{"compound": "alpha-quartz SiO₂", "space_group": "P3₂21, trigonal", "system": "complex of substitutional hafnium on the silicon site and the hydrogen interstitial (Hf_Si–Hᵢ), charge 0, spin 1/2, about C1 symmetry, nucleus: O with 2 Si at 1.61 Å, 2.53 Å from the atom with the most spin", "method": "HSE06", "remark": "this charge is never the stable one", "smallest-magnitude principal value of the ¹⁷O hyperfine tensor [MHz]": -1.33, "intermediate-magnitude principal value of the ¹⁷O hyperfine tensor [MHz]": -1.37, "oxygen-17 hyperfine interaction tensor eigenvalue farthest from zero [MHz]": -10.0, "core contribution to the ¹⁷O Fermi contact term [MHz]": 2.01}
{"compound": "wurtzite ZnO", "space_group": "P6₃mc, hexagonal", "system": "complex of substitutional fluorine on the oxygen site and a zinc vacancy defect (FO–VZn), charge +1, spin 1, about Cs symmetry, nucleus: O with 4 Zn at 1.95 to 1.98 Å, 3.02 Å from the atom with the most spin, mean of 2 alike", "method": "HSE06", "smallest-magnitude principal value of the ¹⁷O hyperfine tensor [MHz]": 1.04, "intermediate-magnitude principal value of the ¹⁷O hyperfine tensor [MHz]": 1.10, "oxygen-17 hyperfine interaction tensor eigenvalue farthest from zero [MHz]": -7.79, "core contribution to the ¹⁷O Fermi contact term [MHz]": 2.46}
{"compound": "α-Al₂O₃", "system": "complex of substitutional silicon on the aluminum site and the hydrogen interstitial (Si_Al–Hᵢ), charge -1, spin 1/2, about C3 symmetry, nucleus: O with 4 Al at 1.85 to 1.98 Å, 3.94 Å from the atom with the most spin, mean of 3 alike", "method": "HSE06", "smallest-magnitude principal value of the ¹⁷O hyperfine tensor [MHz]": -4.17, "intermediate-magnitude principal value of the ¹⁷O hyperfine tensor [MHz]": -4.22, "oxygen-17 hyperfine interaction tensor eigenvalue farthest from zero [MHz]": -5.52, "core contribution to the ¹⁷O Fermi contact term [MHz]": 0.19}
{"compound": "m-HfO₂", "system": "complex of substitutional carbon on the oxygen site and substitutional fluorine on the oxygen site (CO–FO), charge 0, spin 1/2, on the O site with 4 Hf at a mean 2.20 Å and the O site with 3 Hf at a mean 2.08 Å, about C1 symmetry, nucleus: O with 4 Hf at 2.15 to 2.29 Å, 2.57 Å from the atom with the most spin", "method": "HSE06", "remark": "this charge is never the stable one", "smallest-magnitude principal value of the ¹⁷O hyperfine tensor [MHz]": -17.2, "intermediate-magnitude principal value of the ¹⁷O hyperfine tensor [MHz]": -17.6, "oxygen-17 hyperfine interaction tensor eigenvalue farthest from zero [MHz]": -47.7, "core contribution to the ¹⁷O Fermi contact term [MHz]": 7.92}
{"compound": "rutile TiO2", "space_group": "P42/mnm", "system": "vacancy of O, charge 0, spin 1, about C1 symmetry, nucleus: O with 3 Ti at 1.87 to 2.03 Å, 2.03 Å from the atom with the most spin, the higher in isotropic coupling's size of 2 such", "method": "HSE06", "smallest-magnitude principal value of the ¹⁷O hyperfine tensor [MHz]": 0.30, "intermediate-magnitude principal value of the ¹⁷O hyperfine tensor [MHz]": 3.93, "oxygen-17 hyperfine interaction tensor eigenvalue farthest from zero [MHz]": 4.75, "core contribution to the ¹⁷O Fermi contact term [MHz]": -0.61}
{"compound": "InGaZnO₄", "space_group": "P2/m, monoclinic", "system": "substitutional mercury on the gallium site (HgGa), Ga and Zn ordered in rows, charge 0, spin 1/2, about Cs symmetry, nucleus: O with 1 Ga at 1.93 Å, 2 Zn at 2.07 Å and 1 Hg at 2.18 Å, with the most spin", "method": "HSE06", "smallest-magnitude principal value of the ¹⁷O hyperfine tensor [MHz]": 0.89, "intermediate-magnitude principal value of the ¹⁷O hyperfine tensor [MHz]": 0.92, "oxygen-17 hyperfine interaction tensor eigenvalue farthest from zero [MHz]": -132, "core contribution to the ¹⁷O Fermi contact term [MHz]": 38.3}
{"compound": "cubic In₂O₃", "system": "complex of an indium vacancy defect and the hydrogen interstitial (v_In–Hᵢ), charge -1, spin 1/2, on the In site with 6 O at a mean 2.19 Å, about C1 symmetry, nucleus: O with 1 H at 2.05 Å and 3 In at 2.14 to 2.15 Å, 2.98 Å from the atom with the most spin", "method": "HSE06", "remark": "this charge is never the stable one", "smallest-magnitude principal value of the ¹⁷O hyperfine tensor [MHz]": -0.13, "intermediate-magnitude principal value of the ¹⁷O hyperfine tensor [MHz]": 0.25, "oxygen-17 hyperfine interaction tensor eigenvalue farthest from zero [MHz]": -13.6, "core contribution to the ¹⁷O Fermi contact term [MHz]": 3.58}
{"compound": "HfZrO₄", "space_group": "Pc, monoclinic", "system": "substitutional titanium on the hafnium site (TiHf), polar orthorhombic phase, Hf and Zr in alternate (001) planes, charge -1, spin 1/2, about C1 symmetry, nucleus: O with 1 Ti at 2.03 Å and 2 Zr at 2.03 to 2.15 Å, 2.03 Å from the atom with the most spin", "method": "HSE06", "smallest-magnitude principal value of the ¹⁷O hyperfine tensor [MHz]": 1.98, "intermediate-magnitude principal value of the ¹⁷O hyperfine tensor [MHz]": 3.79, "oxygen-17 hyperfine interaction tensor eigenvalue farthest from zero [MHz]": 4.13, "core contribution to the ¹⁷O Fermi contact term [MHz]": -1.38}
{"compound": "zircon-type HfSiO₄", "system": "complex of an oxygen vacancy defect and an oxygen vacancy defect (VO–VO), charge +1, spin 1/2, about C2v symmetry, nucleus: O with 1 Si at 1.63 Å and 2 Hf at 2.03 to 2.28 Å, 5.48 Å from the atom with the most spin, mean of 2 alike", "method": "HSE06", "smallest-magnitude principal value of the ¹⁷O hyperfine tensor [MHz]": -5.79, "intermediate-magnitude principal value of the ¹⁷O hyperfine tensor [MHz]": -5.88, "oxygen-17 hyperfine interaction tensor eigenvalue farthest from zero [MHz]": -7.31, "core contribution to the ¹⁷O Fermi contact term [MHz]": 0.18}
{"compound": "monoclinic ZrO2", "space_group": "P21/c", "system": "interstitial H next to interstitial H, charge +1, spin 1/2, about C1 symmetry, nucleus: O with 4 Zr at 2.14 to 2.29 Å, 2.14 Å from the atom with the most spin", "method": "HSE06", "remark": "this charge is never the stable one", "smallest-magnitude principal value of the ¹⁷O hyperfine tensor [MHz]": 6.44, "intermediate-magnitude principal value of the ¹⁷O hyperfine tensor [MHz]": 8.87, "oxygen-17 hyperfine interaction tensor eigenvalue farthest from zero [MHz]": -11.5, "core contribution to the ¹⁷O Fermi contact term [MHz]": 3.01}